DFT results

- Ru [P63/mmc], Cu-N pair (Cu on Ru's site and interstitial N), 96-site supercell, 4.46 Å apart, sharing 1 host neighbour, N beside 6 Ru: r2SCAN relaxation volume difference ΔΩ_rel (pair minus sum of isolated defects) -0.3 Å3, largest shift in position of any host atom 0.14 Å, Bader charge on Cu 0.06 e, d_min(Cu-Ru) 2.57 Å, Cu off-site displacement 0.06 Å, Bader charge on N -1.08 e